[HSE06] beta-Si3N4 (space group P63/m), C on Si's site next to O on N's site, in its lowest form at each charge (remark: not checked against measurements): lowest principal value of the elastic dipole (positive if it expands the crystal) (charge -1, Fermi level at the valence band top) = -12.3 eV, middle principal value of the elastic dipole (positive if it expands the crystal) (charge -1, Fermi level at the valence band top) = -7.8 eV, highest principal value of the elastic dipole (positive if it expands the crystal) (charge -1, Fermi level at the valence band top) = 3.1 eV
[HSE06] 4H-carborundum, zinc on the silicon site (ZnSi), in its lowest form at each charge (remark: not checked against measurements): lowest principal value of the elastic dipole (positive if it expands the crystal) (charge -2, Fermi level at the valence band top) = 5.9 eV, middle principal value of the elastic dipole (positive if it expands the crystal) (charge -2, Fermi level at the valence band top) = 5.9 eV, highest principal value of the elastic dipole (positive if it expands the crystal) (charge -2, Fermi level at the valence band top) = 13.9 eV
[HSE06] HfO2 (space group Pca21), C on O's site next to a vacancy of O, in the lowest form on its migration path (remark: a rival form or path lies close; not checked against measurements): lowest principal value of the elastic dipole (positive if it expands the crystal) (charge -2, Fermi level at the valence band top) = 4.4 eV, middle principal value of the elastic dipole (positive if it expands the crystal) (charge -2, Fermi level at the valence band top) = 7.4 eV, highest principal value of the elastic dipole (positive if it expands the crystal) (charge -2, Fermi level at the valence band top) = 13.6 eV
[DD-r2SCAN] wurtzite gallium mononitride, manganese on the gallium site (MnGa), in its lowest form at each charge (remark: not checked against measurements): lowest principal value of the elastic dipole (positive if it expands the crystal) (charge 0) = -2.1 eV, middle principal value of the elastic dipole (positive if it expands the crystal) (charge 0) = 4.2 eV, highest principal value of the elastic dipole (positive if it expands the crystal) (charge 0) = 4.2 eV